Computed values

Formula  Symmetry  Case  Theory  Distance between Fe and its nearest neighbor N in the +2 charge state [Å]  Displacement of Fe from the lattice site in charge state +2 [Å]  Distance between Fe and its nearest neighbor N in the +1 charge state [Å]  Displacement of Fe from the lattice site in charge state +1 [Å]  Distance between Fe and its nearest neighbor N in the 0 charge state [Å]  Displacement of Fe from the lattice site in charge state 0 [Å]
wurtzite aluminum nitride  P63mc, no. 186  Fe_Al center  DFT (r2SCAN)  1.84  0.03  1.87  0.01  1.96  0.00